Simulation summary

Q: What does rev-vdW-DF2 give for monoclinic WInOBr₄ (C2/m)?
A: The lattice parameter a is 12.94 angstrom, the unit-cell parameter b is 3.808 angstrom, the lattice constant c is 7.720 angstrom, the D_calc is 5.827 g/cm3, the average nearest-neighbour interatomic distance is 2.459 angstrom and the lattice angle β of the conventional cell is 108.1 degrees.

Task: estimate the DFT (LDA) result for orthorhombic ZrAuSb (Pnma).
Answer: N(E) within ~0.4 eV of EF 0.443 states/eV per atom